According to DFT-r2SCAN, a film with its surfaces parallel to the (001) planes of Rh5Cr2 (thickness ≈ 10 Å, indexed as {11-23} in the underlying hexagonal cell) (remark: doubtful) has a density of electronic states g(E) within roughly 0.2 eV on either side of the Fermi level of 1.056 states/eV per atom, a spin polarization near E_F of 34.96 % and a maximum atom-resolved spin moment of 3.412 μ_B.

According to DFT-HSE06, a film with its surfaces parallel to the (110) planes of AuSc (ca. 14 Å thick, outermost scandium exchanged for lithium) has a density of electronic states g(E) within roughly 0.2 eV on either side of the Fermi level of 0.479 states/eV per atom.

According to r2SCAN+SOC, ZnAu2PtSc4 (No. 166) has a density of electronic states g(E) within roughly 0.2 eV on either side of the Fermi level of 0.587 states/eV per atom.

At the DFT-r2SCAN level, GaPdRh(110) (No. 107) (12.3 Å thick film) shows a density of electronic states g(E) within roughly 0.2 eV on either side of the Fermi level of 0.633 states/eV per atom.

At the DFT-r2SCAN level, a film with its surfaces parallel to the (10-10) planes of Y3PSe2 (approx. thickness: 14 Å, orientation: {211} (parent cubic basis), substitution: La for outermost Y) shows a density of electronic states g(E) within roughly 0.2 eV on either side of the Fermi level of 0.385 states/eV per atom.

At the DFT-r2SCAN level, Y3RuAu2 (P4/mmm) shows a density of electronic states g(E) within roughly 0.2 eV on either side of the Fermi level of 0.555 states/eV per atom.

According to rev-vdW-DF2, GaZnTi(11-20) (No. 187) (16.7 Å thick film) has a density of electronic states g(E) within roughly 0.2 eV on either side of the Fermi level of 0.544 states/eV per atom.

At the DFT-r2SCAN level, AlCuRu4Mo2(11-20) (No. 166) (8.5 Å thick film) shows a density of electronic states g(E) within roughly 0.2 eV on either side of the Fermi level of 0.619 states/eV per atom.

At the rev-vdW-DF2 level, ZrScGe(001) (No. 129) (7.5 Å thick film) shows a density of electronic states g(E) within roughly 0.2 eV on either side of the Fermi level of 0.642 states/eV per atom.

According to r2SCAN+SOC, Mo5V4(110) (No. 139) (19.4 Å thick film) has a density of electronic states g(E) within roughly 0.2 eV on either side of the Fermi level of 0.702 states/eV per atom.

At the DFT-r2SCAN level, CoSc2SiGe(001) (No. 12) (8.3 Å thick film) shows a density of electronic states g(E) within roughly 0.2 eV on either side of the Fermi level of 0.514 states/eV per atom.

According to r2SCAN+rVV10, CaBa8 (No. 139) has a density of electronic states g(E) within roughly 0.2 eV on either side of the Fermi level of 1.458 states/eV per atom.

According to DFT-PBEsol, a film with its surfaces parallel to the (100) planes of ZnPt5Mn2 (approx. thickness: 8 Å, orientation: {110} (parent cubic basis), substitution: V for outermost Mn) has a density of electronic states g(E) within roughly 0.2 eV on either side of the Fermi level of 0.671 states/eV per atom, a spin polarization near E_F of 22.61 % and a maximum atom-resolved spin moment of 3.831 μ_B.

At the vdW-DF-cx level, the (100) surface of Sc2ZrIn (I4/mmm) (8.8 Å film) shows a density of electronic states g(E) within roughly 0.2 eV on either side of the Fermi level of 1.801 states/eV per atom.

At the rVV10 level, an ultrathin sheet of Pt3SSe2Te3 (No. 8) (N = 2 layers) shows a density of electronic states g(E) within roughly 0.2 eV on either side of the Fermi level of 0.293 states/eV per atom.

According to r2SCAN+D3(BJ)-ATM, In6Pd4Sr(001) (No. 121) (10.0 Å thick film) has a density of electronic states g(E) within roughly 0.2 eV on either side of the Fermi level of 0.569 states/eV per atom.